Simulation summary

yttrium tantalate (space group P2_1, #4) by DFT (PBEsol) → mean distance from Y to its 7 nearest neighbours 2.294 Å